{"formula": "Se-site-doped ZnSe (F-43m) with 6.9×10²⁰ As atoms per cm³ (3.12% of that sublattice)", "case": "periodic dopants in charge state q = 0, undoped lattice parameters from r2SCAN, w/o SOC", "xc": "TASK on r2SCAN geometries", "remark": "the same calculation in HSE06 missed its lab check", "computed change in Eg with doping (host-like valence edge to host-like conduction edge) [eV]": -0.138}
{"formula": "F-43m BP with [S_P] = 1.3×10²¹ cm⁻³ (3.12% of P sites)", "case": "periodic dopants in charge state q = 0, undoped lattice parameters from r2SCAN, w/o SOC", "xc": "LAK on r2SCAN geometries", "remark": "the same calculation in HSE06 missed its lab check", "computed change in Eg with doping (host-like valence edge to host-like conduction edge) [eV]": -0.014}
{"formula": "Sb-site-doped InSb (F-43m) with 2.3×10²⁰ Se atoms per cm³ (1.56% of that sublattice)", "case": "neutral dopants in a periodic supercell, lattice constants fixed at the undoped r2SCAN+rVV10 values, without SOC", "xc": "r²SCAN", "remark": "the same calculation in HSE06 missed its lab check", "computed change in Eg with doping (host-like valence edge to host-like conduction edge) [eV]": -0.069}
{"formula": "GaSb (F-43m) with Zn on 6.25% of the Ga sites (1.1×10²¹ cm⁻³)", "case": "periodic array of neutral dopants, at the undoped r2SCAN+rVV10 lattice, no spin-orbit coupling", "xc": "LAK on r2SCAN geometries", "remark": "the same calculation in HSE06 missed its lab check", "computed change in Eg with doping (host-like valence edge to host-like conduction edge) [eV]": -0.004}
{"formula": "MgZnO2 (Pmc21) with Ce replacing 12.5% of the Zn atoms, i.e. 2.6×10²¹ Ce atoms per cm³", "case": "ordered alloy supercell, periodic charge-neutral doping, pristine r2SCAN lattice constants, SOC not included", "xc": "LAK on r2SCAN geometries", "remark": "the same calculation in HSE06 missed its lab check", "computed change in Eg with doping (host-like valence edge to host-like conduction edge) [eV]": 0.246}
{"formula": "GaAlAs2 (P-4m2) with S on 6.25% of the As sites (1.4×10²¹ cm⁻³)", "case": "ordered alloy, periodic array of neutral dopants, at the undoped r2SCAN lattice, no spin-orbit coupling", "xc": "TASK on r2SCAN geometries", "remark": "the same calculation in HSE06 missed its lab check", "computed change in Eg with doping (host-like valence edge to host-like conduction edge) [eV]": -0.031}
{"formula": "Sb-doped 2H-WS2 (P63/mmc) with 2.08% of S sites substituted (7.7×10²⁰ cm⁻³)", "case": "bulk layered structure, periodically repeated neutral impurities, r2SCAN+rVV10 lattice of the pure host, spin-orbit coupling not included", "xc": "TASK on r2SCAN+rVV10 geometries", "remark": "the same calculation in HSE06 missed its lab check", "computed change in Eg with doping (host-like valence edge to host-like conduction edge) [eV]": -0.088}
{"formula": "F-doped 2H-WS2 (P63/mmc) with 2.08% of S sites substituted (7.7×10²⁰ cm⁻³)", "case": "bulk layered material, dopants in the neutral charge state, periodically repeated, pristine-host r2SCAN+rVV10 cell, Cs (m) point symmetry at the dopant site, without SOC", "xc": "LAK on r2SCAN+rVV10 geometries", "remark": "not checked against measurements; another form is close in energy, and other methods may prefer it; other states lie between the host-like edges", "computed change in Eg with doping (host-like valence edge to host-like conduction edge) [eV]": 0.004}
{"formula": "fluorine-doped α-Ga2O3, R-3c, with F substituting for 1.04% of the O atoms (6.5×10²⁰ /cm³)", "case": "periodic dopants in charge state q = 0, undoped lattice parameters from r2SCAN, w/o SOC", "xc": "r²SCAN", "remark": "the same calculation in HSE06 missed its lab check", "computed change in Eg with doping (host-like valence edge to host-like conduction edge) [eV]": -0.037}
{"formula": "Cd-site-doped CdTe (F-43m) with 2.3×10²⁰ Li atoms per cm³ (1.56% of that sublattice)", "case": "neutral dopants in a periodic supercell, lattice constants fixed at the undoped r2SCAN+rVV10 values, without SOC", "xc": "LAK on r2SCAN geometries", "remark": "the same calculation in HSE06 missed its lab check", "computed change in Eg with doping (host-like valence edge to host-like conduction edge) [eV]": 0.022}
{"formula": "anatase TiO2:Ta (I41/amd) with Ta_Ti on 6.25% of Ti sites, 1.8×10²¹ cm⁻³", "case": "periodic dopants in charge state q = 0, undoped lattice parameters from r2SCAN, w/o SOC", "xc": "r²SCAN", "remark": "the same calculation in HSE06 missed its lab check", "computed change in Eg with doping (host-like valence edge to host-like conduction edge) [eV]": 0.140}
{"formula": "In-site-doped InAs (F-43m) with 2.8×10²⁰ B atoms per cm³ (1.56% of that sublattice)", "case": "neutral dopants in a periodic supercell, lattice constants fixed at the undoped r2SCAN+rVV10 values, without SOC", "xc": "LAK on r2SCAN geometries", "remark": "the same calculation in HSE06 missed its lab check", "computed change in Eg with doping (host-like valence edge to host-like conduction edge) [eV]": -0.079}
{"formula": "O-substituted 2H-WSe2 (P63/mmc, 6.25% of the Se sublattice, 2.0×10²¹ dopants/cm³)", "case": "bulk layered structure, periodically repeated neutral impurities, r2SCAN+rVV10 lattice of the pure host, spin-orbit coupling not included", "xc": "HSE06 on r2SCAN+rVV10 geometries", "remark": "this method missed its lab check; other states lie between the host-like edges", "computed change in Eg with doping (host-like valence edge to host-like conduction edge) [eV]": -0.017}
{"formula": "cubic SrTiO3 (Pm-3m) doped with F on 1.23% of the O sites (6.2×10²⁰ cm⁻³)", "case": "periodic dopants in charge state q = 0, undoped lattice parameters from r2SCAN, w/o SOC", "xc": "LAK on r2SCAN geometries", "remark": "the same calculation in HSE06 missed its lab check; forms that distort the whole host were lower", "computed change in Eg with doping (host-like valence edge to host-like conduction edge) [eV]": 0.079}
{"formula": "Sb-site-doped AlSb (F-43m) with 5.4×10²⁰ Te atoms per cm³ (3.12% of that sublattice)", "case": "neutral dopants in a periodic supercell, lattice constants fixed at the undoped r2SCAN+rVV10 values, without SOC", "xc": "TASK on r2SCAN geometries", "remark": "the same calculation in HSE06 missed its lab check", "computed change in Eg with doping (host-like valence edge to host-like conduction edge) [eV]": -0.025}
{"formula": "InGaZnO4 (R3m) with Sc on 11.1% of the Ga sites (1.4×10²¹ cm⁻³)", "case": "crystal with Ga and Zn in separate layers, periodic array of neutral dopants, at the undoped r2SCAN lattice, no spin-orbit coupling", "xc": "r²SCAN", "remark": "the same calculation in HSE06 missed its lab check", "computed change in Eg with doping (host-like valence edge to host-like conduction edge) [eV]": 0.128}